Calculated properties

* RuCoNi2Al4 (Amm2, no. 38): GGA-PBEsol density of states within about 0.2 eV of the Fermi energy 0.476 states/eV per atom, spin polarization near E_F 1.76 %, maximum atom-resolved spin moment 0.315 Bohr magnetons
* Sr2RhPtSi2 (P-4m2): GGA-PBEsol formation energy per atom -0.8 eV per atom
* ZnAlPSe (R3m, no. 160): MACE-MPA-0 (machine-learned potential) (remark: without LO-TO splitting) maximum zone-center phonon frequency (no LO-TO splitting) 411 1/cm
* CsCl-type CoSi (Pm-3m), -0.5% uniaxial strain along [111]: r2SCAN meta-GGA density of states within about 0.2 eV of the Fermi energy 0.457 states/eV per atom, average Fermi velocity 2.761 10⁵ m/s, spin polarization near E_F -61.39 %, maximum atom-resolved spin moment 0.972 Bohr magnetons, ΔE vs. the undeformed cell -1.270 meV atom⁻¹, applied uniaxial stress (σ > 0 for tension) -1.421 GPa
* NaH6PO6 (P212121, no. 19), under 7.5 GPa: r2SCAN+D3(BJ)-ATM orientationally averaged electronic relative permittivity ε_r,∞ 2.371, orientationally averaged refractive index in the long-wavelength limit 1.540 [measured: NaH6PO6 (orthorhombic, P212121) at ambient pressure: refractive index = 1.4629 (single listed value)]
* Ga4Al3As7 (R3), at 4 GPa: r2SCAN meta-GGA V/N 22 Å³ per atom
* Ta5Fe (Cmmm, no. 65), ferromagnetic (010) sheets with alternating magnetization: GGA-PBEsol density of states within about 0.4 eV of the Fermi energy 0.941 states/eV per atom, maximum atom-resolved spin moment 0.359 Bohr magnetons, energy relative to the ferromagnetically initialized state -5.29 meV per Fe atom
* C2H3P (Cmc21, no. 36), under 3 GPa: HSE06+D3 calculated minimum direct band gap 3.955 eV
* VWGe4 (C2/m, no. 12), (100)-plane biaxial strain: -1.6%: r2SCAN meta-GGA lattice parameter a 8.856 Å, b-axis length 3.242 Å, unit-cell parameter c 6.469 Å, density 10.09 g cm⁻³, ⟨d_NN⟩ 2.632 Å, shortest bond length from V to its first coordination sphere 2.623 Å
* TaMn2P2 (I4/mmm, no. 139): SevenNet-l3i5 (machine-learned potential) (remark: doubtful: it relaxed to a cell whose proportions differ from the given one's by over 8%) elastic modulus C11 345.2 GPa, elastic modulus C12 322.4 GPa, elastic modulus C13 272.8 GPa, elastic modulus C33 460.5 GPa, elastic modulus C44 -3.90 GPa
* LaSO (Cmce, no. 64), sheared by +3.6% between the [100] and [001] axes: evGW0@r2SCAN calculated minimum direct band gap 4.119 eV
* Li2CdGeS4 (I-42m, no. 121): AM05 formation energy per atom -0.8 eV per atom
* CdBeTiSe4 (I-4, no. 82): r2SCAN meta-GGA formation energy per atom -0.9 eV per atom
* MgBeSi2P4 (I-4, no. 82): HSE06 hybrid DFT calculated band gap 2.0 eV
* Pt2PdFe3 (P3m1): r2SCAN meta-GGA calculated band gap 0.0 eV
* AcLaTl2Te3Se (C2/m, no. 12), (001)-plane biaxial strain: -1%: HSE06 hybrid DFT lattice parameter a 16.03 Å, b-axis length 9.250 Å, unit-cell parameter c 9.784 Å, density 6.786 g cm⁻³, ⟨d_NN⟩ 3.221 Å, shortest bond length from Te to its first coordination sphere 3.232 Å